Calculated properties

compound & symmetry & theory & result \\
\hline
tetragonal Zr2CuGe & No. 123 & DFT-HSE06 & lowest zone-centre optic mode frequency (negative when imaginary) 80.54 cm^-1 \\
In2GaAlAs4 & I-42m & DFT-PBEsol & lowest zone-centre optic mode frequency (negative when imaginary) 61.77 cm^-1; average κL at 300 K 16.23 W/(m·K); κph(300 K) perpendicular to the c axis 17.05 W/(m·K); lattice thermal conductivity parallel to c (300 K) 14.59 W/(m·K); average lattice thermal conductivity of the isotopically pure crystal at 300 K 16.28 W/(m·K) \\
rhombohedral Al5N2P3 & No. 160 & DFT-r2SCAN & lowest zone-centre optic mode frequency (negative when imaginary) 79.34 cm^-1 \\
Sr3Ga2S6 & I4/mmm & SevenNet-0 (machine-learned potential) & lowest zone-centre optic mode frequency (negative when imaginary) 41.67 cm^-1 \\